Simulation summary

formula & symmetry & theory & position of the strongest infrared absorption band [cm⁻¹] & I$_{IR}$ of the strongest band [km/mol] & total intensity of the IR-active modes [km/mol] & largest ω$_{LO}$ among the polar modes [cm⁻¹] \\
\hline
Ca$_{3}$VN$_{3}$ & #63 & r2SCAN & 714 & 1482 & 6341 & 827 \\
BaMoF$_{6}$ & #2 & r2SCAN+U and HSE06 & 533 & 641 & 2397 & 638 \\
Ag$_{2}$F$_{3}$ & #15 & r2SCAN and HSE06 & 406 & 284 & 957 & 498 \\
Ba$_{2}$RhTaO$_{6}$ & #194 & r2SCAN & 502 & 1861 & 11276 & 846 \\
LiBrO4·H2O & C2/c & r2SCAN & 3654 & 534 & 4301 & 3679 \\
ScF$_{3}$ & #191 & r2SCAN & 433 & 610 & 2061 & 664 \\
ScTaCo$_{2}$Sb$_{2}$ & #31 & r2SCAN & 256 & 789 & 3243 & 310 \\
Be$_{2}$Sn$_{2}$As$_{3}$P & #5 & r2SCAN & 542 & 524 & 2027 & 556 \\
cryolite (Na$_{3}$AlF$_{6}$) & - & r2SCAN & 573 & 389 & 2129 & 683 \\
Ba2ErSbO6 & Fm-3m & r2SCAN & 614 & 2971 & 8130 & 711 \\
LaSc$_{3}$S$_{6}$ & #11 & r2SCAN & 261 & 950 & 7390 & 392 \\
Al2O3 & Pbcn & r2SCAN & 542 & 784 & 4193 & 901 \\
MgPd$_{3}$O$_{6}$ & #65 & r2SCAN & 601 & 2105 & 4760 & 731 \\
BaNb$_{2}$O$_{4}$ & #57 & r2SCAN & 621 & 729 & 2989 & 680 \\
marokite (CaMn$_{2}$O$_{4}$) & - & r2SCAN+U and HSE06 & 551 & 1242 & 5733 & 774 \\
CsGdSiS$_{4}$ & #19 & r2SCAN+rVV10 and HSE06 & 500 & 405 & 2183 & 587 \\
LiScGe$_{2}$O$_{6}$ & #14 & r2SCAN & 708 & 1223 & 7399 & 945 \\
C4H14F5N2Sc & Ibam & r2SCAN+rVV10 and r2SCAN & 3033 & 2793 & 9896 & 3492 \\
MgV$_{2}$O$_{4}$ & #15 & r2SCAN+U and HSE06 & 406 & 1063 & 6653 & 765 \\
Y$_{3}$CuSnS$_{7}$ & #173 & r2SCAN & 231 & 1207 & 5238 & 397 \\
M′-SmTaO$_{4}$ & - & r2SCAN & 653 & 1166 & 5947 & 829 \\
double perovskite Sr$_{2}$CuWO$_{6}$ & - & r2SCAN and HSE06 & 622 & 3472 & 10850 & 789 \\
Cs$_{2}$LiY(BH$_{4}$)$_{6}$ & #202 & r2SCAN & 2303 & 3188 & 14324 & 2510 \\
Ba2PtH6 & Cmce & r2SCAN & 856 & 3205 & 14827 & 1729 \\